{"compound": "RuCoAl2", "space_group": "R-3m", "method": "MACE-MPA-0 (machine-learned potential)", "C44 [GPa]": 106.8, "Voigt-Reuss-Hill Poisson ratio ν_VRH": 0.253}